Calculated properties

Q: What does DFT (r2SCAN) give for Hf2PdGe2 [C2/m]?
A: The optical dielectric constant (real part, 633 nm) is 5.0 and the imaginary dielectric function ε2(633 nm) is 21.

Task: estimate the DFT (r2SCAN) result for ordered Mg0.5Zn0.5HfRh2 [R-3m].
Answer: optical dielectric constant (real part, 633 nm) -6.6 and imaginary dielectric function ε2(633 nm) 12

Q: What does DFT (r2SCAN) give for MgIrCuAl [F-43m]?
A: The optical dielectric constant (real part, 633 nm) is -9.9 and the imaginary dielectric function ε2(633 nm) is 9.0.

Task: estimate the DFT (r2SCAN) result for Y6Ir5Pd [Immm].
Answer: optical dielectric constant (real part, 633 nm) -7.8 and imaginary dielectric function ε2(633 nm) 10

Q: What does DFT (r2SCAN) give for ZrTi4Ni [P4/mmm]?
A: The optical dielectric constant (real part, 633 nm) is -9.5 and the imaginary dielectric function ε2(633 nm) is 21.

Q: What does DFT (r2SCAN) give for Ca3Pt2Ag [Cmmm]?
A: The optical dielectric constant (real part, 633 nm) is -13 and the imaginary dielectric function ε2(633 nm) is 12.

Task: estimate the DFT (r2SCAN) result for Sc2Fe5C4 [Fmmm].
Answer: optical dielectric constant (real part, 633 nm) 6.5 and imaginary dielectric function ε2(633 nm) 22

Task: estimate the DFT (r2SCAN) result for Sr2AgZn7 [P-4m2].
Answer: optical dielectric constant (real part, 633 nm) -18 and imaginary dielectric function ε2(633 nm) 12